Compound; Symmetry; Method; Calculated mismatch between 0.8 eV and the gap by G0W0 with spin-orbit coupling [eV]
CdI2-type ZrSe2; -; derived from G0W0@r2SCAN (with r2SCAN's spin-orbit coupling added); 0.44
SrP; P-62m; derived from G0W0@r2SCAN (with r2SCAN's spin-orbit coupling added); 0.73
Na5MgSnSb; P-6m2; derived from G0W0@r2SCAN (with r2SCAN's spin-orbit coupling added); 0.15